Computed values

MgZrIrIn (space group F-43m) by PBEsol → ΔHf -0.50 eV atom⁻¹
Cu2CdSnSeTe3 (space group Cm), Hg substituting for Cu, 1 in 8 by HSE06 → calculated widest gap in the density of states around EF 0.367 eV, calculated HOMO-LUMO gap 0.000 eV